DFT results

DFT-PBEsol run on 4H-silicon carbide (P63mc), Na(i), 4H polytype, charge state +1 (remark: from a small supercell, whose images affect the defect strongly) finished: 4th to 6th shortest Na–Si interatomic distance = 2.46 angstrom, bond-stretching force constant k between Na and its 4th through 6th closest Si atoms = 5.0 eV/Å²
DFT-PBEsol run on c-silicon, Na(i), net charge +1 e (remark: its small supercell probably lowers the symmetry) finished: d(Na–Si) for the 4 closest Si atoms = 2.50 angstrom, Na–Si stretching force constant for the 4 nearest Si neighbors = 4.5 eV/Å², 5th to 10th shortest Na–Si interatomic distance = 2.77 angstrom, bond-stretching force constant k between Na and its 5th through 10th closest Si atoms = 2.1 eV/Å²